Simulation summary

Compound  Space group  Case  Functional  Surface energy [J/m²]
HfAgCuIn  F-43m  (110) surface, 6.9 Å film  r²SCAN  1.35